formula, space group, functional, result
NaGdTiO₄, No. 129, r2SCAN, formation energy -3.2 eV per atom
Sr₃CaB₈O₁₆, No. 1, r2SCAN, volume per atom 10 Å3/atom
Li₂GdPb₆, No. 216, r2SCAN, calculated density 9.35 g cm⁻³; decomposition energy (negative if stable) 135 meV/atom; cohesion energy 2.85 eV per atom; Fermi-level density of states 0.44 per eV per atom
Cu₂Ni₂MnF₁₀, No. 136, HSE06, "max. atomic moment 4.17 μB; μ_0M_s 0.00 T; lowest energy among non-FM spin configurations, referenced to FM -22 meV per magnetic atom"
ThIr₂In, No. 194, r2SCAN, net magnetic moment μ 0.0 μ_B/atom
KYAgTe₄, No. 129, r2SCAN+rVV10, formation energy -0.9 eV per atom
CsPbGdS₄, No. 4, r2SCAN+rVV10, calculated density 4.96 g cm⁻³; decomposition energy (negative if stable) 174 meV/atom; cohesion energy 4.18 eV per atom
K₄NbS₂F₃, No. 160, HSE06+D3, net magnetic moment μ 0.0 μ_B/atom
Th₃NpO₈, No. 166, r2SCAN, volume per atom 14 Å3/atom
LiVCl₃, No. 162, r2SCAN+U+rVV10, "max. atomic moment 2.46 μB; μ_0M_s 0.00 T; lowest energy among non-FM spin configurations, referenced to FM -133 meV per magnetic atom"
YSe₂, No. 14, HSE06, calculated band gap 0.5 eV
RbSc₂I₂F₅, No. 139, r2SCAN+rVV10, shear modulus G 20 GPa; Young's modulus 49.9 GPa
Ca₂TaN₃, No. 36, PBE, formation energy -1.3 eV per atom
BiSnBr₂, No. 164, HSE06, calculated band gap 0.4 eV
PbSe, No. 63, DD-RSH-CAM with spin-orbit coupling, "calculated bandgap difference (lowest direct − fundamental, DD-RSH-CAM) 0.00 eV"
t-PtBi₂, -, PBE, formation energy -0.2 eV per atom